Computed values

crystal & symmetry & case & method & surface energy γ [J m⁻²] \\
\hline
Al$_2$LaPd$_2$ (100) surface & P4/nmm & - & r²SCAN & 1.26 \\
BaCu$_2$O$_4$Sr (201) surface & P4/mmm & - & r²SCAN & 0.95 \\
CaGa$_2$Li$_3$ (001) surface & C2/m & - & r²SCAN & 0.62 \\
SbSeZr (010) surface & Immm & - & r2SCAN+rVV10 & 0.66 \\
NaRhTe$_2$ (10$\bar{1}$2) surface & P$\bar{3}$m1 & - & r²SCAN & 0.44 \\
LiHo3GeS7(20-21) slab & P63, hexagonal & - & r²SCAN & 0.72 \\
6H-BaO$_3$Tc (21$\bar{3}$0) surface & P6$_3$/mmc & - & r²SCAN & 1.34 \\
CdSnSbP & Cc & (010) surface & r2SCAN+rVV10 & 0.65 \\
quaternary Heusler MnCoNiSn & F-43m & (331) surface & r²SCAN & 1.76 \\
GaZr$_2$ (312) surface & I4/mcm & - & r²SCAN & 1.85 \\
A15 PtTi$_3$ (211) surface & - & - & r²SCAN & 2.29 \\
MnPt$_2$Ti (102) surface & I4/mmm & - & r²SCAN & 2.02 \\
Pd$_3$Te$_4$ (100) surface & C2/m & - & r2SCAN+rVV10 & 0.46 \\
NSbTi$_3$ (011) surface & Imma & - & r²SCAN & 1.59 \\
Al$_3$FeSi$_2$ (110) surface & Pbcn & non-spin-polarized & GGA-PBEsol & 1.45 \\
S$_2$Sc$_4$Zn (130) surface & Cmcm & - & r²SCAN & 0.95 \\